DFT results

## Ga4PN3 (P3m1)
PBEsol results
remark: doubtful: it includes the strain energy of another functional's geometry
formation energy referenced to the P63mc phases of GaN and GaP: 193.8 meV atom⁻¹